Computed values

Q: What does r²SCAN give for monoclinic Ca₂MnGaO₅ (space group No. 9)?
A: The largest spin moment on one atom is 3.750 μB.